orthorhombic Cd1 O1 Sr1 Te1 in Cmc21 was studied in PBEsol, where its electron band mass equals 0.18 m_0.
Within LDA, monoclinic Be4 S1 Te3 in Pm is found to have an electron band mass of 0.39 m_0.
orthorhombic Al2 Nb1 O8 Ta1 in Imm2 was studied in PBEsol, where its electron band mass equals 1.41 m_0.
cubic Hf3 P4 Rh4 Ti1 in P-43m was studied in PBEsol, where its electron band mass equals 0.53 m_0.
trigonal Ba1 O8 Sb2 Zr1 in P-3m1 was studied in PBEsol, where its electron band mass equals 0.47 m_0.
cubic Au1 Ca1 Sb1 Sr1 in F-43m was studied in rSCAN, where its electron band mass equals 0.16 m_0.
tetragonal Mg1 P4 Si2 Zn1 in I-4 was studied in PBEsol, where its electron band mass equals 0.33 m_0.
Within PBEsol, orthorhombic Ga2 Hf3 In1 Ir3 Mg3 in Imm2 (remark: doubtful) is found to have an electron band mass of 1.21 m_0.
Rb2NaRhI4Br2 in C2/m was studied in optB88-vdW (remark: doubtful), where its electron band mass equals 0.90 m_0.
Within HLE17, rhombohedral Be1 S3 Te2 Zn4 in R3m is found to have an electron band mass of 0.24 m_0.
trigonal Ba3 Se2 Te1 in P-3m1 was studied in SOGGA, where its electron band mass equals 0.37 m_0.
rhombohedral Mg5 S3 Se1 Te1 in R3m was studied in HSE06, where its electron band mass equals 0.25 m_0.
Within PBEsol+SOC, monoclinic Br2 I2 Mn1 Pb1 in C2/m (remark: doubtful) is found to have an electron band mass of 1.43 m_0.
NaAlSe2 in I-42d was studied in r²SCAN, where its electron band mass equals 0.24 m_0.
Ba3CaSe4 in Pm-3m was studied in OFR2, where its electron band mass equals 0.42 m_0.
Within r2SCAN+D3(BJ)-ATM, Bi2Ge2O7 in C2/m is found to have an electron band mass of 0.49 m_0.
tetragonal F4 K1 Mg1 Tl1 in I4mm was studied in r²SCAN, where its electron band mass equals 0.60 m_0.
trigonal Cd1 Cl6 Rb1 Tl1 in P312 was studied in r²SCAN, where its electron band mass equals 1.06 m_0.
tetragonal Br2 K2 O1 Rb2 in I4/mmm was studied in PBEsol, where its electron band mass equals 0.36 m_0.
tetragonal Br4 Cs1 Ge1 Rb1 in I4mm was studied in rMGGAC, where its electron band mass equals 0.23 m_0.
tetragonal I4 Na2 Se1 in I4/mmm was studied in LAK (remark: doubtful), where its electron band mass equals 0.38 m_0.
Within LDA, rhombohedral Al1 O6 Sb2 Sc1 in R3m is found to have an electron band mass of 0.45 m_0.
trigonal As1 H1 K1 Na1 in P3m1 was studied in PBEsol, where its electron band mass equals 0.20 m_0.
Within PBEsol+D3(BJ), triclinic Cd3 Sb8 Zn1 in P1 is found to have an electron band mass of 0.13 m_0.
monoclinic B1 Ga1 In1 Sb3 in Cc was studied in PBEsol, where its electron band mass equals 0.25 m_0.
Li2AgAuSnS4 in I222 was studied in mBJ, where its electron band mass equals 0.43 m_0.
Within PBEsol, trigonal Hf2 O6 Ti1 in P-31m (remark: doubtful) is found to have an electron band mass of 1.36 m_0.
Within HSE06, rhombohedral Cl6 Ga1 In2 Rb1 in R3 (remark: doubtful) is found to have an electron band mass of 2.61 m_0.
orthorhombic Al1 Bi1 Ga1 Sb1 in I212121 was studied in HSE06, where its electron band mass equals 0.02 m_0.
Within M11-L, LiSr2CuO4 in P4/mmm is found to have an electron band mass of 1.16 m_0.
Within PBEsol, Zn2Al3InO8 in R-3m is found to have an electron band mass of 0.30 m_0.
monoclinic Al1 Ga2 N1 O7 in Cm was studied in r²SCAN (remark: doubtful), where its electron band mass equals 7.55 m_0.